Relaxed structures from a DFT study of Sc on Si's site at the Si core of the 90° Shockley partial in SiC (F-43m)

They can include metastable forms and reference structures, such as a clean host or a free molecule. Learned potentials proposed many of the starting structures, and made any amorphous part.

The defect in the dipole's cell (C288ScSi287, charge -1), relaxed in r2SCAN:
576
Lattice="15.0888 -15.1411 0.0158 16.9147 15.1411 -0.0209 0 0 12.3218" pbc="T T T"
Si 17.464 -12.29 0.015
C 12.055 -10.416 0.011
C 17.397 -10.401 0.009
Si 13.839 -9.781 0.01
C 8.443 -7.881 0.017
C 13.826 -7.887 0.007
Si 15.61 -7.256 0.006
Si 10.243 -7.239 0.006
C 15.646 -5.366 0.003
C 20.927 -5.379 0.005
Si 22.699 -4.784 0.022
Si 6.609 -4.684 0.013
Si 17.432 -4.735 0.002
C 22.752 -2.898 0.022
C 27.844 -2.915 0.006
C 6.541 -2.784 0.01
Si 2.868 -2.197 0.011
C 2.586 -0.314 0.014
C 14.274 -0.316 -0.001
Sc 10.417 0.371 0.009
C 16.268 2.209 -0.005
C 27.267 2.158 0.004
C 5.892 2.256 0
Si 29.045 2.829 -0.007
C 18.15 4.733 -0.001
C 23.548 4.684 0.028
C 12.865 4.762 0.001
Si 25.351 5.333 0.005
Si 9.352 5.391 -0.009
Si 14.622 5.373 -0.001
Si 19.946 5.355 0.003
C 9.341 7.248 -0.002
C 14.635 7.255 0.004
C 19.967 7.254 0.001
Si 11.105 7.854 0.019
Si 16.398 7.885 -0.002
Si 21.757 7.891 0.006
C 11.081 9.718 0.046
C 16.361 9.773 -0.006
C 21.735 9.794 -0.003
Si 12.827 10.356 0.004
Si 18.125 10.406 -0.008
C 18.024 12.294 -0.017
Si 14.469 12.907 -0.019
Si 6.085 0.367 0.078
Si 23.541 2.758 0.064
Si 24.522 -2.322 0.169
C 25.055 -0.498 0.605
C 26.589 -0.492 1.315
C 13.053 -12.937 1.546
C 14.741 -10.41 1.549
C 20.033 -10.369 1.535
Si 16.51 -9.775 1.549
C 11.131 -7.889 1.549
C 16.493 -7.888 1.545
C 21.776 -7.877 1.541
Si 12.932 -7.256 1.548
Si 18.264 -7.253 1.545
C 12.968 -5.359 1.547
C 18.293 -5.371 1.542
C 7.55 -5.297 1.55
Si 20.066 -4.753 1.545
Si 9.37 -4.662 1.52
Si 14.772 -4.73 1.544
C 20.149 -2.868 1.537
C 14.878 -2.84 1.543
C 9.412 -2.74 1.478
Si 11.336 -2.151 1.534
Si 16.691 -2.205 1.535
C 22.17 -0.38 1.487
C 16.929 -0.32 1.52
Si 13.407 0.325 1.526
Si 18.751 0.31 1.495
Si 30.172 0.31 1.51
C 3.262 2.22 1.534
C 13.624 2.217 1.533
C 18.955 2.199 1.525
C 8.463 2.374 1.511
Si 15.403 2.842 1.533
Si 20.789 2.805 1.531
Si 4.991 2.896 1.53
Si 10.214 2.944 1.527
C 15.489 4.733 1.539
C 20.844 4.71 1.541
C 26.244 4.667 1.539
C 10.218 4.807 1.548
Si 6.699 5.406 1.518
Si 11.988 5.38 1.541
Si 17.267 5.363 1.538
C 17.287 7.255 1.539
C 22.666 7.253 1.549
Si 13.747 7.872 1.545
Si 19.066 7.887 1.539
C 13.713 9.751 1.547
C 19.035 9.779 1.535
Si 15.461 10.394 1.535
Si 20.814 10.423 1.536
C 15.368 12.28 1.523
Si 17.107 12.928 1.522
C 16.882 14.82 1.517
Si 14.817 -12.299 1.55
Si 11.133 -9.804 1.553
Si 23.547 -7.29 1.551
Si 7.544 -7.228 1.56
C 23.541 -5.441 1.558
Si 25.291 -4.836 1.624
C 3.808 -2.834 1.554
Si 21.922 -2.271 1.552
Si 26.964 -2.328 1.554
Si 5.583 -2.146 1.565
C 5.211 -0.295 1.582
C 11.669 -0.324 1.608
Si 3.44 0.323 1.55
Si 8.117 0.548 1.644
Si 26.269 2.729 1.551
Si 22.652 5.33 1.566
C 11.989 7.247 1.556
C 25.262 -2.992 1.714
C 24.382 2.109 1.655
Si 23.918 0.234 1.867
C 9.1 -0.282 3.014
C 29.276 -0.336 3.011
Si 21.336 0.27 3.015
Si 27.401 0.265 2.963
C 15.716 -12.93 3.089
Si 17.47 -12.293 3.092
C 12.052 -10.424 3.089
C 17.398 -10.407 3.088
Si 13.837 -9.786 3.088
Si 19.154 -9.765 3.085
C 8.442 -7.885 3.097
C 13.826 -7.892 3.086
C 19.133 -7.89 3.084
Si 15.61 -7.259 3.085
Si 20.896 -7.271 3.083
Si 10.238 -7.233 3.087
C 15.648 -5.37 3.082
C 20.903 -5.414 3.085
C 10.259 -5.31 3.078
Si 22.669 -4.843 3.091
Si 12.084 -4.711 3.089
Si 17.432 -4.737 3.081
Si 6.65 -4.633 3.092
C 22.675 -3.016 3.087
C 27.847 -2.901 3.101
C 12.166 -2.825 3.098
C 17.535 -2.85 3.076
C 6.636 -2.667 3.089
Si 2.861 -2.202 3.088
Si 14.015 -2.19 3.082
Si 19.323 -2.223 3.074
Si 8.591 -2.103 3.053
C 2.605 -0.314 3.09
C 14.265 -0.305 3.083
C 19.544 -0.335 3.051
Si 0.818 0.318 3.074
Si 10.849 0.347 3.089
Si 16.078 0.32 3.07
Si 6.108 0.489 3.099
C 11.013 2.243 3.073
C 16.275 2.21 3.07
C 21.655 2.158 3.094
C 27.243 2.164 3.064
C 5.841 2.35 3.07
Si 18.076 2.838 3.068
Si 29.034 2.818 3.061
Si 12.781 2.851 3.074
Si 7.579 2.989 3.053
C 12.845 4.737 3.083
C 18.155 4.733 3.076
C 23.544 4.682 3.128
C 7.579 4.834 3.064
Si 25.351 5.329 3.087
Si 9.347 5.412 3.079
Si 14.614 5.36 3.079
Si 19.952 5.357 3.081
C 14.628 7.244 3.084
C 9.339 7.265 3.085
C 19.975 7.262 3.079
Si 11.108 7.851 3.101
Si 16.393 7.88 3.079
Si 21.77 7.905 3.085
C 11.091 9.704 3.129
C 16.357 9.768 3.076
C 21.76 9.826 3.076
Si 12.827 10.359 3.093
Si 18.121 10.403 3.073
C 18.02 12.291 3.064
Si 14.464 12.917 3.055
Si 23.53 2.759 3.184
Si 24.356 -2.346 3.266
C 23.843 -0.511 3.73
C 22.303 -0.5 4.401
Si 8.117 0.512 4.374
C 26.732 -0.379 4.548
C 13.039 -12.94 4.623
Si 14.812 -12.304 4.628
C 14.737 -10.414 4.629
C 20.033 -10.369 4.635
Si 11.151 -9.783 4.63
Si 16.508 -9.779 4.628
C 11.142 -7.878 4.625
C 16.491 -7.892 4.626
C 21.775 -7.869 4.628
Si 12.939 -7.254 4.625
Si 18.261 -7.258 4.624
Si 23.546 -7.277 4.64
Si 7.543 -7.23 4.637
C 12.976 -5.363 4.622
C 18.288 -5.378 4.622
C 23.543 -5.422 4.645
C 7.548 -5.301 4.633
Si 20.06 -4.765 4.622
Si 9.366 -4.664 4.63
Si 14.777 -4.731 4.62
C 20.135 -2.891 4.618
C 3.805 -2.834 4.622
C 14.886 -2.843 4.615
C 9.403 -2.742 4.637
Si 21.905 -2.326 4.609
Si 26.959 -2.271 4.631
Si 11.301 -2.15 4.648
Si 16.695 -2.205 4.614
Si 5.574 -2.133 4.624
C 5.191 -0.282 4.644
C 16.931 -0.319 4.607
Si 3.444 0.327 4.629
Si 13.428 0.334 4.636
Si 18.734 0.314 4.595
Si 30.152 0.308 4.572
C 3.26 2.223 4.62
C 13.636 2.22 4.618
C 18.944 2.205 4.612
C 8.445 2.341 4.582
Si 15.417 2.843 4.613
Si 20.77 2.819 4.618
Si 26.339 2.808 4.637
Si 4.99 2.895 4.618
Si 10.199 2.912 4.607
C 15.492 4.734 4.619
C 20.837 4.72 4.625
C 26.279 4.711 4.622
C 10.217 4.78 4.614
Si 22.645 5.342 4.648
Si 6.696 5.412 4.608
Si 11.985 5.373 4.625
Si 17.271 5.363 4.617
C 11.988 7.241 4.638
C 17.288 7.255 4.619
C 22.663 7.259 4.63
Si 13.747 7.868 4.626
Si 19.068 7.886 4.619
C 13.716 9.743 4.627
C 19.035 9.779 4.613
Si 15.461 10.396 4.615
Si 20.814 10.423 4.613
C 15.368 12.286 4.602
Si 17.109 12.93 4.602
C 16.883 14.822 4.587
Si 25.3 -4.824 4.683
C 25.277 -2.971 4.739
C 11.58 -0.267 4.691
C 24.556 2.143 4.74
Si 24.987 0.26 4.953
C 7.823 -0.291 6.045
Si 21.509 0.261 6.045
Si 19.335 -2.22 6.149
Si 8.323 -2.139 6.116
C 19.632 -0.337 6.096
C 29.36 -0.339 6.127
Si 16.093 0.321 6.143
Si 27.566 0.264 6.082
C 21.688 2.159 6.135
Si 7.59 2.943 6.121
C 7.578 4.8 6.14
C 18.031 12.299 6.146
Si 14.47 12.908 6.143
C 15.714 -12.929 6.17
Si 17.467 -12.291 6.171
C 12.056 -10.418 6.172
C 17.398 -10.402 6.17
Si 13.841 -9.784 6.171
Si 19.152 -9.748 6.166
C 8.443 -7.881 6.178
C 13.828 -7.892 6.166
C 19.138 -7.872 6.166
Si 15.611 -7.258 6.166
Si 10.243 -7.242 6.166
Si 20.905 -7.25 6.166
C 15.648 -5.367 6.163
C 20.926 -5.376 6.168
C 10.275 -5.333 6.155
Si 22.698 -4.782 6.182
Si 6.601 -4.691 6.172
Si 12.095 -4.72 6.159
Si 17.433 -4.735 6.162
C 22.751 -2.896 6.183
C 27.845 -2.915 6.168
C 6.525 -2.803 6.167
C 12.202 -2.832 6.153
C 17.54 -2.846 6.156
Si 2.879 -2.193 6.169
Si 14.037 -2.198 6.156
C 2.627 -0.307 6.187
C 14.302 -0.316 6.15
Si 0.82 0.319 6.162
Si 6.047 0.355 6.167
C 16.279 2.211 6.154
C 27.268 2.158 6.166
C 5.879 2.254 6.151
C 11.074 2.352 6.156
Si 18.076 2.842 6.152
Si 23.542 2.758 6.225
Si 29.046 2.828 6.155
Si 12.826 2.897 6.158
C 18.153 4.734 6.159
C 23.548 4.684 6.189
C 12.868 4.767 6.165
Si 25.351 5.333 6.165
Si 9.345 5.393 6.15
Si 14.629 5.377 6.162
Si 19.948 5.355 6.164
C 9.339 7.249 6.159
C 14.637 7.257 6.165
C 19.966 7.254 6.162
Si 11.104 7.854 6.18
Si 16.4 7.888 6.159
Si 21.755 7.89 6.167
C 11.081 9.718 6.207
C 16.363 9.776 6.156
C 21.731 9.79 6.157
Si 12.827 10.356 6.165
Si 18.128 10.41 6.153
Si 24.521 -2.321 6.33
Si 10.912 0.503 6.282
C 25.054 -0.498 6.766
Si 8.824 0.513 7.361
C 26.588 -0.492 7.476
C 9.418 -2.738 7.62
C 22.168 -0.379 7.648
C 8.453 2.329 7.644
C 13.056 -12.936 7.708
Si 14.821 -12.299 7.712
C 14.742 -10.41 7.711
C 20.034 -10.37 7.697
Si 11.133 -9.805 7.713
Si 16.511 -9.776 7.71
C 11.132 -7.891 7.709
C 16.494 -7.888 7.707
C 21.775 -7.877 7.703
Si 12.935 -7.261 7.706
Si 18.263 -7.253 7.706
Si 23.545 -7.287 7.71
Si 7.545 -7.228 7.72
C 12.973 -5.367 7.701
C 18.293 -5.37 7.704
C 23.54 -5.439 7.718
C 7.552 -5.297 7.709
Si 20.066 -4.751 7.707
Si 9.372 -4.662 7.674
Si 14.775 -4.732 7.703
C 20.148 -2.866 7.699
C 3.826 -2.813 7.716
C 14.886 -2.841 7.7
Si 21.922 -2.269 7.713
Si 26.964 -2.328 7.715
Si 11.35 -2.156 7.677
Si 16.698 -2.204 7.694
Si 5.612 -2.142 7.729
C 11.766 -0.305 7.707
C 16.944 -0.318 7.678
Si 3.487 0.34 7.726
Si 13.509 0.323 7.707
Si 18.76 0.311 7.654
Si 30.178 0.311 7.672
C 3.266 2.226 7.698
C 13.651 2.219 7.696
C 18.96 2.2 7.686
Si 26.268 2.729 7.712
Si 15.424 2.848 7.698
Si 20.792 2.806 7.692
Si 4.991 2.898 7.682
Si 10.206 2.951 7.688
C 15.496 4.737 7.701
C 20.846 4.711 7.702
C 26.243 4.667 7.7
C 10.22 4.803 7.699
Si 22.653 5.331 7.728
Si 6.697 5.406 7.677
Si 11.99 5.382 7.704
Si 17.273 5.368 7.7
C 11.989 7.247 7.716
C 17.291 7.26 7.701
C 22.667 7.254 7.71
Si 13.748 7.874 7.707
Si 19.071 7.892 7.7
C 13.714 9.752 7.708
C 19.041 9.788 7.696
Si 15.463 10.396 7.697
Si 20.822 10.433 7.696
C 15.372 12.282 7.684
Si 17.112 12.931 7.684
C 16.894 14.822 7.679
Si 25.29 -4.835 7.785
C 5.334 -0.256 7.778
C 24.382 2.109 7.816
C 25.262 -2.992 7.875
Si 23.917 0.234 8.028
C 9.115 -0.274 9.063
Si 27.4 0.265 9.122
Si 13.837 -9.785 9.249
Si 19.154 -9.764 9.247
C 13.826 -7.892 9.247
C 19.134 -7.89 9.246
Si 15.61 -7.258 9.246
Si 20.896 -7.272 9.245
Si 10.239 -7.233 9.246
C 15.647 -5.369 9.243
C 20.903 -5.414 9.246
C 10.261 -5.31 9.234
Si 12.089 -4.718 9.238
Si 17.431 -4.735 9.243
C 22.674 -3.016 9.249
C 12.181 -2.837 9.232
C 17.535 -2.848 9.238
Si 14.03 -2.189 9.241
Si 19.323 -2.222 9.237
Si 8.614 -2.099 9.191
C 19.544 -0.333 9.216
C 29.275 -0.336 9.169
Si 0.83 0.321 9.235
Si 10.904 0.331 9.22
Si 16.105 0.321 9.237
Si 21.336 0.27 9.178
C 11.019 2.239 9.213
C 16.285 2.211 9.236
C 27.243 2.164 9.225
C 5.834 2.346 9.238
Si 18.082 2.84 9.232
Si 29.034 2.818 9.221
Si 12.791 2.851 9.235
Si 7.587 2.955 9.188
C 12.847 4.737 9.241
C 18.159 4.736 9.237
C 7.581 4.809 9.211
Si 25.352 5.33 9.248
Si 9.343 5.412 9.231
Si 14.617 5.362 9.241
Si 19.954 5.359 9.242
C 14.629 7.246 9.244
C 9.336 7.264 9.24
C 19.977 7.266 9.24
Si 16.396 7.883 9.241
Si 21.772 7.908 9.246
C 16.361 9.771 9.237
C 21.764 9.831 9.237
Si 18.126 10.408 9.234
C 18.028 12.297 9.226
Si 14.464 12.917 9.215
C 15.721 -12.929 9.252
Si 17.473 -12.291 9.258
C 12.052 -10.424 9.25
C 17.399 -10.406 9.251
C 8.443 -7.884 9.258
Si 22.668 -4.843 9.252
Si 6.656 -4.633 9.255
C 27.847 -2.901 9.262
C 6.651 -2.667 9.253
Si 2.873 -2.197 9.251
C 2.636 -0.306 9.256
C 14.316 -0.308 9.256
C 21.656 2.158 9.256
Si 23.53 2.759 9.345
C 23.545 4.683 9.289
Si 11.107 7.85 9.262
C 11.09 9.704 9.289
Si 12.826 10.359 9.254
Si 24.355 -2.346 9.427
Si 6.028 0.496 9.384
C 23.842 -0.511 9.891
Si 8.137 0.521 10.416
C 22.302 -0.5 10.564
C 26.732 -0.379 10.707
C 11.658 -0.326 10.73
Si 30.149 0.308 10.728
C 8.447 2.334 10.726
C 16.878 14.822 10.738
C 13.038 -12.939 10.783
Si 14.811 -12.303 10.789
C 14.737 -10.412 10.79
C 20.036 -10.367 10.798
Si 11.151 -9.781 10.791
Si 16.507 -9.777 10.79
C 11.141 -7.875 10.786
C 16.49 -7.89 10.787
C 21.779 -7.877 10.785
Si 12.938 -7.251 10.786
Si 18.26 -7.257 10.785
Si 23.548 -7.28 10.799
Si 7.545 -7.228 10.799
C 12.974 -5.359 10.781
C 18.288 -5.377 10.784
C 23.543 -5.424 10.805
C 7.553 -5.298 10.795
Si 20.059 -4.765 10.784
Si 25.3 -4.824 10.844
Si 9.373 -4.662 10.786
Si 14.775 -4.729 10.783
C 20.134 -2.891 10.78
C 3.814 -2.827 10.787
C 14.885 -2.842 10.781
C 9.416 -2.737 10.786
Si 21.904 -2.327 10.771
Si 26.958 -2.271 10.792
Si 11.336 -2.157 10.782
Si 16.694 -2.204 10.779
Si 5.589 -2.14 10.794
C 16.933 -0.319 10.781
Si 3.439 0.331 10.82
Si 13.416 0.326 10.793
Si 18.734 0.315 10.763
C 3.265 2.226 10.789
C 13.629 2.217 10.777
C 18.945 2.205 10.776
Si 15.409 2.842 10.775
Si 20.77 2.82 10.781
Si 26.339 2.808 10.798
Si 4.992 2.903 10.791
Si 10.208 2.927 10.756
C 15.492 4.734 10.779
C 20.838 4.721 10.787
C 26.279 4.712 10.783
C 10.212 4.793 10.757
Si 22.646 5.343 10.809
Si 6.704 5.403 10.763
Si 11.985 5.373 10.786
Si 17.27 5.363 10.778
C 11.987 7.241 10.797
C 17.289 7.256 10.78
C 22.665 7.261 10.791
Si 13.747 7.867 10.787
Si 19.069 7.888 10.78
C 13.715 9.743 10.787
C 19.039 9.782 10.774
Si 15.461 10.396 10.776
Si 20.819 10.426 10.775
C 15.367 12.285 10.761
Si 17.108 12.931 10.761
C 25.277 -2.972 10.899
C 5.207 -0.277 10.868
C 24.556 2.143 10.901
Si 24.987 0.26 11.113
C 8.045 -0.247 12.181
Si 21.508 0.261 12.208
Si 27.566 0.264 12.241
C 15.71 -12.929 12.33
Si 19.152 -9.747 12.329
C 19.139 -7.871 12.326
Si 20.907 -7.253 12.325
C 10.273 -5.328 12.318
Si 12.094 -4.715 12.323
C 12.197 -2.83 12.32
C 17.538 -2.846 12.32
Si 14.027 -2.195 12.321
Si 19.334 -2.22 12.312
Si 8.355 -2.144 12.284
C 19.631 -0.338 12.261
C 29.358 -0.339 12.285
Si 0.799 0.317 12.316
Si 16.07 0.319 12.312
C 21.687 2.159 12.297
C 11.034 2.398 12.304
Si 18.069 2.84 12.314
Si 7.602 2.946 12.29
Si 12.784 2.877 12.315
C 7.584 4.8 12.298
